Simulation summary

Formula	Space group	System	Method	Remark	Result	experimental value
trigonal AgAsO6Se	No. 149	-	DFT (r2SCAN)	-	cv at 298 K 0.445 J/(g K)	-
hexagonal lanthanum fluoride selenide (LaSeF)	No. 194	600 K	DFT (r2SCAN)	-	grain-interior phonon thermal conductivity parallel to a at 100 nm grain size 2.1 W/m-K; b-axis κph within one 100 nm crystallite 2.1 W/m-K; intragranular κ_lat along the c axis (grain size 100 nm) 1.9 W/m-K	-
Ba2Cu2HfSe5	C2/m	holes	r2SCAN+SOC	The undoped crystal's own electrons and holes change the coefficient by 10 μV/K or more up to 10¹⁸ per cm³ at 300 K, up to 10¹⁹ at 600 K and up to 10²⁰ at 900 K, and the second set's often at heavier doping and lower temperature too. Those values, of which some even have their sign reversed, hang on the gap, and on giving electrons and holes the same relaxation time. r2SCAN usually makes a gap too narrow. HSE06 gives these bands a gap of 0.67 eV	maximum PF/τ at 300 K 6.1 ×10¹⁰ W/(m K² s); maximum PF/τ at 600 K 18 ×10¹⁰ W/(m K² s); maximum PF/τ at 900 K 30 ×10¹⁰ W/(m K² s)	-
monoclinic strontium gallium arsenide Sr3Ga2As4	No. 15	-	r2SCAN+rVV10	-	average frequency weighted by the Sr partial VDOS 107 1/cm; average frequency weighted by the Ga partial VDOS 159 1/cm; average frequency weighted by the As partial VDOS 149 1/cm	-
BaSiN2	Cmce	-	DFT (r2SCAN)	-	maximum polar-mode LO frequency ωLO 1065 1/cm	-
CsTbSiS4	P212121	-	r2SCAN+rVV10 and r2SCAN	signs depend on the cell's orientation	piezoelectric strain tensor component d14 0.0 pC/N; piezoelectric strain tensor component d25 2.6 pC/N; piezoelectric strain tensor component d36 -2.1 pC/N	-
FeGa	R-3m	-	DFT (r2SCAN)	-	√⟨u²⟩ per Cartesian component for Fe at 298 K 0.077 Å; √⟨u²⟩ per Cartesian component for Ga at 298 K 0.091 Å	-
BaCa2Y6O12	P-6	at 300 K	DFT (r2SCAN)	-	wavenumber below which modes carry 50% of the heat in a polycrystal with 100 nm grains 95 1/cm; wavenumber below which modes carry 90% of the heat in a polycrystal with 100 nm grains 224 1/cm	-
orthorhombic B4La5N9	No. 57	mobile holes (h⁺)	hybrid DFT (HSE06)	-	S (900 K, doping 1e+18 cm⁻³) 708 μV K⁻¹; S (900 K, doping 1e+19 cm⁻³) 509 μV K⁻¹; S (900 K, doping 1e+20 cm⁻³) 311 μV K⁻¹; S (900 K, doping 1e+21 cm⁻³) 115 μV K⁻¹	-
monoclinic strontium phosphide SrP3	No. 12	-	HSE06+SOC	-	S (undoped, 600 K) -181 μV K⁻¹; S (undoped, 900 K) -144 μV K⁻¹	-
orthorhombic erbium orthoferrite	-	-	r2SCAN+U	-	phonon free energy at 50 K 62 meV atom⁻¹; phonon free energy at 100 K 60 meV atom⁻¹; phonon free energy at 200 K 51 meV atom⁻¹; phonon free energy at 298 K 34 meV atom⁻¹; phonon free energy at 600 K -56 meV atom⁻¹; phonon free energy at 1000 K -231 meV atom⁻¹	-
orthorhombic strontium cadmium arsenide Sr2CdAs2	No. 36	-	r2SCAN+SOC	The undoped crystal's own electrons and holes change the coefficient by 10 μV/K or more up to 10¹⁸ per cm³ at 900 K, and the second set's often at heavier doping and lower temperature too. Those values hang on the gap, and on giving electrons and holes the same relaxation time. r2SCAN usually makes a gap too narrow. HSE06 gives these bands a gap of 1.19 eV	intrinsic Seebeck coefficient along the a axis at 600 K -152 μV K⁻¹; intrinsic Seebeck coefficient along the a axis at 900 K -145 μV K⁻¹; thermoelectric power of the undoped crystal parallel to the b axis at 600 K -606 μV K⁻¹; thermoelectric power of the undoped crystal parallel to the b axis at 900 K -410 μV K⁻¹; Seebeck coefficient Sc of the undoped material at 600 K -719 μV K⁻¹; Seebeck coefficient Sc of the undoped material at 900 K -484 μV K⁻¹	-
tetragonal silver perrhenate (AgReO4)	No. 88	-	hybrid DFT (HSE06)	-	ion-clamped dielectric constant 3.88; index of refraction (n) 1.97; double refraction 0.010; reflectance R (hν < Eg) 0.107; high-frequency polarizability α∞ 9.75 Å³ per formula unit	-
HfS3	P21/m	-	r2SCAN+rVV10	without LO-TO splitting	maximum zone-center phonon frequency (no LO-TO splitting) 531 1/cm	highest zone-centre phonon 524 cm⁻¹ (298 K, Ag mode, Raman)
tetragonal intermetallic TaNb2Sn	No. 131	-	PBEsol+SOC	-	plasma energy ħω_p along a 3.2 eV; plasma energy along the c axis 3.3 eV	-
hexagonal barium strontium niobium oxide Ba3SrNb2O9	No. 194	mobile holes (h⁺)	HSE06+SOC	-	S (600 K, doping 1e+18 cm⁻³) 722 μV K⁻¹; S (600 K, doping 1e+19 cm⁻³) 524 μV K⁻¹; S (600 K, doping 1e+20 cm⁻³) 327 μV K⁻¹; S (600 K, doping 1e+21 cm⁻³) 147 μV K⁻¹	-
orthorhombic yttrium hafnium oxide Y2HfO5	No. 63	-	DFT (r2SCAN)	-	atomic volume 15.5 Å3/atom	-
trigonal ordered W0.75Mo0.25SeS	No. 156	-	HSE06+SOC	-	carrier concentration n = p in the undoped material at 600 K 4.8e+15 per cm³; carrier concentration n = p in the undoped material at 900 K 1.9e+17 per cm³	-
tetragonal ordered Cd0.25Zn0.75Se	No. 115	conduction electrons	HSE06+SOC	-	S (300 K, doping 1e+18 cm⁻³) -237 μV K⁻¹; S (300 K, doping 1e+19 cm⁻³) -84 μV K⁻¹; S (300 K, doping 1e+20 cm⁻³) -22 μV K⁻¹	-
rhombohedral scandium tungsten fluoride ScWF6	No. 148	-	r2SCAN+U	-	cv at 298 K 0.489 J/(g K)	-
Ca3Mo2O7	Cc	at 600 K	r2SCAN+U	-	wavenumber below which modes carry 50% of the heat in a polycrystal with 100 nm grains 72 1/cm; wavenumber below which modes carry 90% of the heat in a polycrystal with 100 nm grains 237 1/cm	-
cubic strontium germanate (SrGeO3)	No. 221	-	DFT (r2SCAN)	-	Fröhlich coupling constant α for electrons 1.08; stabilisation energy of the electron polaron 82 meV; e⁻ polaron eff. mass 0.22 m₀; Fröhlich coupling constant α for holes 3.03; E_bind of the hole polaron 236 meV; m* (hole polaron) 3.3 m₀	-
Co2(TeO3)Cl2	P21/m	at 300 K	r2SCAN+U+rVV10	-	median group speed of heat-carrying modes in the direction of best heat conduction 1.8 km s⁻¹; median phonon lifetime (heat-carrying modes, κ_max direction) 7.3 ps	-
rhombohedral zinc phosphorus triselenide (Zn2P2Se6)	No. 148	300 K	r2SCAN+rVV10	-	grain-interior phonon thermal conductivity parallel to a at 100 nm grain size 1.1 W/m-K; b-axis κph within one 100 nm crystallite 1.1 W/m-K; intragranular κ_lat along the c axis (grain size 100 nm) 0.38 W/m-K	-
triclinic AsS2Te	No. 1	conduction electrons	HSE06+SOC	-	S (300 K, doping 1e+18 cm⁻³) -507 μV K⁻¹; S (300 K, doping 1e+19 cm⁻³) -311 μV K⁻¹; S (300 K, doping 1e+20 cm⁻³) -129 μV K⁻¹; S (300 K, doping 1e+21 cm⁻³) -24 μV K⁻¹	-
orthorhombic terbium metaborate (TbB3O6)	No. 60	300 K	DFT (r2SCAN)	-	grain-interior phonon thermal conductivity parallel to a at 100 nm grain size 2.6 W/m-K; b-axis κph within one 100 nm crystallite 3.4 W/m-K; intragranular κ_lat along the c axis (grain size 100 nm) 7.3 W/m-K	-
Ca2Ta2O7	Fd-3m	-	DFT (r2SCAN)	-	phonon cutoff frequency 918 1/cm; average phonon frequency 340 1/cm; Debye temperature θD from the average phonon frequency 653 K; largest frequency gap in the phonon band structure 114 1/cm; zero-point energy correction 63.3 meV atom⁻¹; cv at 298 K 0.387 J/(g K)	-
rhombohedral silver bismuth sulfide (AgBiS2)	No. 166	mobile holes (h⁺)	r2SCAN+SOC	The undoped crystal's own electrons and holes change the coefficient by 10 μV/K or more up to 10¹⁹ per cm³ at 600 K and up to 10²⁰ at 900 K, and the second set's often at heavier doping and lower temperature too. Those values hang on the gap, and on giving electrons and holes the same relaxation time. r2SCAN usually makes a gap too narrow. HSE06 gives these bands a gap of 0.67 eV	S (600 K, doping 1e+18 cm⁻³) 223 μV K⁻¹; S (600 K, doping 1e+19 cm⁻³) 454 μV K⁻¹; S (600 K, doping 1e+20 cm⁻³) 299 μV K⁻¹; S (600 K, doping 1e+21 cm⁻³) 128 μV K⁻¹	-
maslovite (BiPtTe)	-	-	DFT (r2SCAN)	-	superconducting energy gap 0.051 meV; London penetration depth λL 62 nm; superconducting coherence length 1600 nm; γ (with electron-phonon mass enhancement) 4.7 mJ/(K² mol of formula units); N(EF) for both spins 0.46 per eV per atom; free-carrier plasma frequency 3.9 eV	-
orthorhombic Ba2F2S3Sn	No. 62	600 K	DFT (r2SCAN)	-	50% quantile of the κL-weighted phonon frequency distribution 37 1/cm; 90% quantile of the κL-weighted phonon frequency distribution 92 1/cm	-
HgCd3O4	Pmn21	-	r2SCAN+SOC	The undoped crystal's own electrons and holes change the coefficient by 10 μV/K or more up to 10²⁰ per cm³ at 300 K, up to 10²⁰ at 600 K and up to 10²¹ at 900 K, and the second set's often at heavier doping and lower temperature too. Those values, of which some even have their sign reversed, hang on the gap, and on giving electrons and holes the same relaxation time. r2SCAN usually makes a gap too narrow. HSE06 gives these bands a gap of 0.56 eV	S (undoped, 300 K) -83 μV K⁻¹; S (undoped, 600 K) -69 μV K⁻¹; S (undoped, 900 K) -67 μV K⁻¹	-
tetragonal magnesium boron nitride (Mg3BN3)	No. 123	600 K	DFT (r2SCAN)	-	κL 7.3 W/m-K; κL (isotopically pure) 7.4 W/m-K; lattice thermal conductivity at a grain size of 100 nm 6.0 W/m-K; phononic thermal diffusivity 2.1 mm²/s; isochoric heat capacity Cv 3.43 MJ/(m³ K); heat-capacity-weighted anharmonic phonon linewidth as a percentage of frequency 4.8	-